formula & space group & system & theory & remark & result \\
\hline
the reaction CH3CH* → CH3C* + H* on Ru(10-11) & - & - & optB88-vdW//rev-vdW-DF2 & not checked against measurements & ΔE_rxn (species adsorbed separately) -0.88 eV \\
pair of neutral B and O atoms in vacuum & - & lowest-energy electronic solution found, vs. two non-interacting atoms & scalar-relativistic CCSD(T) & not checked against measurements & energy relative to the separated atoms at R = 0.6 Å 68.01 eV; energy relative to the separated atoms at R = 0.7 Å 31.14 eV; energy relative to the separated atoms at R = 0.8 Å 10.83 eV; energy relative to the separated atoms at R = 0.9 Å 0.060 eV; energy relative to the separated atoms at R = 1 Å -5.290 eV \\
α-Al2O3 & R-3c & C on Al's site next to interstitial O, charge -1, C1 symmetry, atom: the defect's O, with 1 C as neighbours & r2SCAN meta-GGA & - & highest single-atom vibrational wavenumber with all other atoms frozen 1355 cm⁻¹; middle principal Einstein frequency of the atom with the rest of the lattice held fixed 545 cm⁻¹; Einstein wavenumber along the softest principal axis (all other atoms fixed) 425 cm⁻¹ \\
Cu2O(100) with 5.6 bridging OH per nm² (a model of copper's native oxide) & - & reaction Ru(acac)2(CO)2 → Ru(acac)(CO)2* + acac* (Ru(acac)2(CO)2 = bis(acetylacetonato)dicarbonylruthenium), 1.43 nm² cell & r²SCAN+rVV10 & this method missed its lab check on barriers; a lower path may exist & surface reaction barrier starting from the adsorbed state 1.20 eV; transition-state energy relative to the separated reactants 0.07 eV \\